DFT results

Q: What does LAK with a full core hole on r²SCAN geometries give for an O atom (neighbours Ga at 1.83 Å (which has 4 O), Zn at 1.95 Å (4 O), Zn at 2.04 Å (4 O), Zn at 2.10 Å (5 O)) in amorphous Ga-Zn oxide (Ga:Zn = 1:5) (defect-free, quenched sample 2, 1 eV broadening, energy scale calibrated to ZnO's measured peak) (remark: not checked against measurements; a learned potential made the glass)?
A: The peak absorption cross section at the oxygen K edge (1st peak out of 4) is 1.07 Mb, the maximum cross-section σ_max of O K-edge absorption peak 2 of 4 is 0.98 Mb, the oxygen K-edge X-ray absorption cross section at peak 3 of 4 is 0.57 Mb and the σ_abs at the 4th of 4 O K-edge maxima is 0.43 Mb.

Q: What does r²SCAN with a full core hole give for an O atom (neighbours Ga at 1.87 Å (which has 4 O), Ga at 1.92 Å (5 O), Ga at 2.01 Å (5 O)) in amorphous InGaO_x (In/Ga = 1/1) (quenched structure 7, no defects, broadening of 1 eV, energy axis shifted so the ZnO peak matches experiment) (remark: not checked against measurements; a learned potential made the glass)?
A: The peak absorption cross section at the oxygen K edge (1st peak out of 3) is 1.29 Mb, the maximum cross-section σ_max of O K-edge absorption peak 2 of 3 is 0.82 Mb and the oxygen K-edge X-ray absorption cross section at peak 3 of 3 is 0.53 Mb.

Q: What does r²SCAN with a full core hole give for an O atom (neighbours In at 2.10 Å (which has 5 O), In at 2.17 Å (5 O), In at 2.26 Å (6 O), In at 2.35 Å (6 O); 2.31 Å from the defect) at an O vacancy (charge +2; the missing O was bonded to 2 In and 2 Ga; nearest metals In at 2.3 Å, Ga at 2.5 Å, In at 2.6 Å, Ga at 3.0 Å and Ga at 3.3 Å) in low-density a-InGaZnO4 (ρ = 5.53 g/cm³) (broadening width 1 eV, energies corrected to reproduce the experimental peak in ZnO) (remark: not checked against measurements; a learned potential made the glass)?
A: The peak absorption cross section at the oxygen K edge (1st peak out of 2) is 1.14 Mb and the maximum cross-section σ_max of O K-edge absorption peak 2 of 2 is 0.71 Mb.

Task: estimate the r²SCAN with a full core hole result for an O atom (neighbours In at 2.09 Å (which has 5 O), In at 2.09 Å (5 O), Ga at 2.09 Å (6 O)) in amorphous In-Ga-Zn oxide (In:Ga:Zn = 2:3:1) (defect-free, quenched sample 4, 1 eV broadening, energy scale calibrated to ZnO's measured peak) (remark: not checked against measurements; a learned potential made the glass).
Answer: peak absorption cross section at the oxygen K edge (1st peak out of 5) 0.77 Mb, maximum cross-section σ_max of O K-edge absorption peak 2 of 5 1.03 Mb, oxygen K-edge X-ray absorption cross section at peak 3 of 5 0.62 Mb, σ_abs at the 4th of 5 O K-edge maxima 0.60 Mb and σ_abs at the 5th of 5 O K-edge maxima 0.42 Mb